Simulation summary

## α-cristobalite SiO2(101) surface with 4.9 single silanol groups per nm², band of the antisymmetric deformation of CH3 bonded to Si (6 modes per cell) at the reacting site before the step O-SiMe3* + Sn(NMe2)4 → O-Sn(NMe2)3* + SiMe3(NMe2) (earlier: SiMe3(NMe2) binds at O-H and loses NMe2 as HNMe2), supercell cross-section 1.6 nm²
r2SCAN+rVV10 results
remark: not checked against measurements
surface-normal component of the infrared intensity per cell: 9.5 km/mol